Simulation summary

## Ba5Ho8Mn4O21 in I4/m
r2SCAN+U results
effective mass of electrons in the (001) plane: 13 m_0
me* along c: 1.4 m_0

## GeSi2H in P-3m1
r2SCAN+rVV10 results
effective mass of electrons in the (001) plane: 0.23 m_0
me* along c: 1.3 m_0

## GdPSe2S2 in P-1
r2SCAN+rVV10 results
electron effective mass m* along a direction tilted 15° from the reciprocal axis b*: 0.62 m_0
electron effective mass me* at 5° from a: 1.3 m_0
effective mass of electrons at an angle of 15° to the crystallographic c axis: 2.1 m_0

## SrCaYBiO6 in P-1
r²SCAN results
effective mass of electrons at an angle of 2° to [011]: 0.66 m_0
effective mass of electrons at an angle of 22° to [11−1]: 0.67 m_0
electron effective mass me* at 16° from a: 0.89 m_0

## CsCuCl6 in P-1
r2SCAN+rVV10 results
electron m* (∥ b): 2.1 m_0
effective mass of electrons at an angle of 7° to [10−1]: 18 m_0

## K3GdSi2O7 in P63/mcm
r²SCAN results
effective mass of electrons in the (001) plane: 0.67 m_0
me* along c: 0.59 m_0

## C12H12AgK5N2O22S4 in P-1
r2SCAN+rVV10 results
electron effective mass me* at 3° from a: 10 m_0
conduction-band effective mass at 4° from the normal to the (001) plane: 14 m_0

## Rb3PrNd2Te6 in C2/m
r2SCAN+rVV10 results
electron m* (∥ b): 0.42 m_0
effective electron mass in the a direction: 0.42 m_0
effective electron mass along c*: 0.72 m_0

## C10H16Cl4Se in C2/c
r2SCAN+rVV10 results
effective mass of electrons at an angle of 8° to the crystallographic c axis: 39 m_0
effective mass of electrons at an angle of 8° to the normal of the (100) plane: 50 m_0

## RbTlPbF4 in I4mm
r²SCAN results
effective mass of electrons in the (001) plane: 0.52 m_0
me* along c: 3.8 m_0

## BaSrCa2Sb2O in I4mm
r2SCAN+rVV10 results
effective mass of electrons in the (001) plane: 0.16 m_0
me* along c: 1.1 m_0

## CsSrCo2Br8 in P-1
r2SCAN+U+rVV10 results
electron effective mass me* at 6° from a: 32 m_0

## CdPaTaO6 in P-31c
r²SCAN results
effective mass of electrons in the (001) plane: 17 m_0
me* along c: 20 m_0

## K2CuHCl6 in P2_1/c
r2SCAN+rVV10 results
conduction-band effective mass at 13° from the normal to the (001) plane: 1.3 m_0
electron effective mass me* at 13° from a: 2.2 m_0
electron m* (∥ b): 2.6 m_0

## Ca2InMoO6 in P2_1/c
r2SCAN+U results
electron m* (∥ b): 3.2 m_0
me* along c: 12 m_0
effective mass of electrons normal to the (100) plane: 30 m_0

## C19H18O2 in Cc
r2SCAN+rVV10 results
me* along c: 4.5 m_0
effective mass of electrons normal to the (100) plane: 22 m_0
electron m* (∥ b): 28 m_0